Computed values

## Bi2RuKO6 (space group R3, #146), -3.6% biaxial strain in the (0001) plane
r²SCAN results
density of states N(E) averaged over approximately E_F ± 0.2 eV: 0.338 states/eV per atom
spin polarisation near the Fermi level: -38.49 %
highest spin moment of any atom: 1.711 μB